Computed values

Q: What does HSE give for MgAu₄P₂ in P4₂/mnm?
A: The density of states within about 0.4 eV of the Fermi level is 0.105 states/eV per atom.

Task: estimate the r²SCAN result for Cu₂SiSe₃ in P2₁/c.
Answer: hole mass (harmonic mean over directions) 1.156 m_e

Q: What does r²SCAN give for Hg5Al2 in C2/c?
A: The density is 10.80 g/cm³, the mean distance to the nearest neighbour is 2.726 Å, the lattice constant a is 17.27 Å, the lattice constant b is 6.242 Å, the lattice constant c is 6.211 Å and the β of the conventional cell is 103.8 °.

Task: estimate the GGA-PBEsol result for Sc₄Pd₂AgIn in R3̄m.
Answer: density of states within about 0.2 eV of the Fermi level 0.727 states/eV per atom